First-principles data

Q: What does r2SCAN give for Ba3AlSn2O9 (barium aluminum tin oxide) (P-3m1, no. 164)?
A: The real part of the relative permittivity at 633 nm is 2.7 and the absorptive part ε2 of the complex permittivity for 633 nm light is 0.16.

Task: estimate the r2SCAN result for intermetallic Zn2Ga5Al2 (P-1, no. 2).
Answer: real part of the relative permittivity at 633 nm -41 and absorptive part ε2 of the complex permittivity for 633 nm light 36